DFT results

Ti<sub>8</sub>Pt<sub>8</sub>GaGe<sub>4</sub>Si<sub>3</sub> [I-4m2] by r2SCAN -> E<sub>f</sub> -0.98 eV/atom